PBEsol+D3(BJ) predicts that a H_i^{0} center in AlGaN2 (space group P4/nmm, no. 129) (32 atoms per supercell, pure elements as reference) (remark: doubtful: it includes the strain energy of another functional's geometry) has a formation enthalpy of 2.95 eV.
MACE-MPA-0 (machine-learned potential) gives a V_Sn^{0} center (site 3 of 3) in S3SeSn4Te4 (space group Cm, no. 8) (48 atoms per supercell, pure elements as reference) a formation enthalpy of 1.02 eV.
rVV10 gives a neutral Bi-on-Se antisite in Bi4Se2S (space group R-3m) (28-atom cell, from the pure elements) a formation enthalpy of 0.98 eV.
HSE predicts that a V_Se^{0} center (next to 3 Cd and 1 Mg) in CdMgSSe (space group Cm, no. 8) (36 atoms per supercell, pure elements as reference) (remark: doubtful: it includes the strain energy of another functional's geometry) has a formation enthalpy of 3.10 eV.